Calculated properties

hybrid DFT (HSE06) gives Ge on Si's site next to Zn on Si's site in diamond cubic Si (space group Fd-3m) (charge -1, spin 1/2, about Cs symmetry, nucleus: Si with 4 Si at 2.36 Å, 3.81 Å from the atom with the most spin, mean of 2 alike) (remark: sensitive to the k-mesh; the isotropic part lacks core polarization) a principal ²⁹Si hyperfine value (smallest in size) of -12.3 MHz, a principal ²⁹Si hyperfine value (middle in size) of -12.9 MHz and a principal ²⁹Si hyperfine value (largest in size) of -27.0 MHz.